Simulation summary

When Rb₂TeO₄ (C2/m) is calculated with DFT (r2SCAN), the 4p orbital population per Rb atom (occupied states) is 6.0, the Rb 4p-band center vs. VBM (occupied states) is -8.26 eV, the 5s orbital population per Te atom (occupied states) is 0.7, the Te 5s-band center vs. VBM (occupied states) is -7.53 eV, the 5p orbital population per Te atom (occupied states) is 1.4 and the Te 5p-band center vs. VBM (occupied states) is -3.56 eV.